First-principles data

Formula  Case  Theory  Energy of substitution [eV]
hexagonal close-packed lithium  substitutional Ga dopant, 1 in every 36 substituted  SevenNet-l3i5 (machine-learned potential)  -0.81
zinc blende Si0.5Ge0.5  Ga dopant on a Si site, 1 in every 16 substituted  DFT-r2SCAN  0.15